Simulation summary

rev-vdW-DF2 run on pristine (100) face of MgO, ordered monolayer of the sulfonic acid C4H10O3S (R-SO3H → RSO3* + H*, R = butyl, H* on a surface anion), 4.55 molecules per nm², 2 per cell (remark: this kind of calculation missed its lab check; such changes were mostly too negative) finished: WF shift vs. uncoated substrate (flat-band vacuum-level step) = 1.32 eV
RPBE on r²SCAN geometries run on interstitially incorporated Zr in amorphous Ta39Al14N47, relaxed from the largest voids, mean over sites (remark: the same calculation in r2SCAN missed its lab check; a learned potential made the glass; some hops end in hardly any well; other atoms move most in some hops; single hops understate the barrier to diffusion) finished: lowest barrier for a single hop = 2.57 eV, transition-state solution energy for the easiest hop, relative to bulk zirconium = 2.23 eV
harmonic transition-state theory on r²SCAN+rVV10//rev-vdW-DF2 run on SiHCl3* → SiCl3* + H* on Si-terminated PtSi(011) (b < a < c) with 5.1 F nm⁻² preadsorbed, 1.58 nm² cell (remark: the same calculation in rev-vdW-DF2 missed its lab check on clean surfaces' barriers; may be too fast, as any rise to the separated fragments isn't counted) finished: log10 of the forward rate constant in s⁻¹ at 200 °C = 3.6, log10 of the forward rate constant in s⁻¹ at 300 °C = 5.0, log10 of the forward rate constant in s⁻¹ at 400 °C = 6.0, log10(s_r) at 300 °C, with s_r the reactive sticking coefficient without blocking by the layer = -7.7
r²SCAN molecular dynamics run on initially bare monoclinic HfO2(-111), after adding 10.7 HF per nm², one impact of a neutral 25 eV Ar atom, incident along the normal, on a line that passes 1.26 Å from H 0.3 Å below the top and 1.79 Å from F 0.2 Å below the top, slab at 0 K, depths below the host's highest atom, negative above it (remark: the total energy wasn't well conserved; one trajectory, not a mean) finished: instantaneous slab kinetic energy (t = 206.6 fs) = 9.85 eV, instantaneous slab kinetic energy (t = 327.4 fs) = 7.34 eV
DFT (LDA) run on sphalerite-type ZnO with Na and In occupying 8.33% and 8.33% of the cation sublattice, respectively, stress-free, one quasi-random Zn40Na4In4O48 cell (remark: not checked against measurements) finished: relative energy with respect to the wurtzite phase = 10.9 meV per formula unit
DFT (r2SCAN) run on α-quartz GeO2 [No. 152], P_Ge-N_O pair, in its lowest form at each charge (remark: not checked against measurements) finished: V_rel (q = 0) = -7.3 Å³, rate of change of formation energy with (001) in-plane biaxial tensile strain at charge 0 = 16 meV/%, strain sensitivity of the defect formation energy under [100] uniaxial tensile stress, signed minimum over orientations (q = 0) = -6 meV/%, maximum ∂E_form/∂ε over orientations, uniaxial tension along [100] with lateral relaxation, charge state 0 = 18 meV/%
DFT (r2SCAN) run on zinc blende GaAs, point defect Sb_Ga, net spin 1 μB at charge +1 and 0 μB at charge 0 (remark: such barriers missed their lab check, and real ones can be far lower) finished: ΔE_b for electron capture, q = +1 (classical, from potential energy curves along the configuration coordinate) = 0.00 eV, ΔE_b for e⁻ capture (Marcus), initial charge state +1 = 0.00 eV, classical h⁺ capture barrier (CCD curve crossing, q_initial = 0) = 0.93 eV, hole capture barrier from Marcus theory (initial charge state 0) = 1.16 eV
BEEF-vdW on rev-vdW-DF2 geometries run on bare Co(0001), ordered monolayer of the thiol C18H38S (R-SH → RS* + ½ H2, R = octadecyl), 5.44 molecules per nm², 2 per cell (remark: this kind of calculation missed its lab check; such changes were mostly too negative) finished: overlayer-induced change in work function ΔW = -1.57 eV